| Crystal | Space group | Functional | Magnetization M [Bohr magnetons per atom] |
|---|---|---|---|
| CrZr3O9 | P-3 | r2SCAN+rVV10 | 0.00 |
| RbBBrF3 | Pmn21 | r2SCAN+rVV10 | 0.00 |